crystal; case; theory; remark; stable charge with the Fermi level at the VBM of monoclinic HfO2 [e]; stable charge with the Fermi level at the CBM of monoclinic HfO2 [e]
an O vacancy with 2 N in place of 2 O beside it near the interface of monoclinic HfO2(001) on amorphous SiO2; 0.7 Å into the monoclinic HfO2 from interface 1; HSE06; "one site in one model; shallow levels aren't counted; involves a charge at which two N have bonded as N2 or its anion; the defect moves or rebonds away from this site; a nearby site is lower; a lower state of another sort isn't counted; includes a wider rearrangement of the stack; a more oxidized form may be more stable"; 6; -2